Compound, System, Theory, Remark, Average high-frequency dielectric constant ε_∞
polar o-HfO2 co-doped on the cation sublattice with Sc (6.25%) and P (6.25%), "fully relaxed, single Hf28Sc2P2O64 SQS", hybrid DFT (HSE06), not checked against measurements, 4.28
P21/c HfO2 with 3.12% of the cations replaced by La and 3.12% by P, "fully relaxed, single Hf30LaPO64 SQS", DFT (r2SCAN), not checked against measurements, 4.44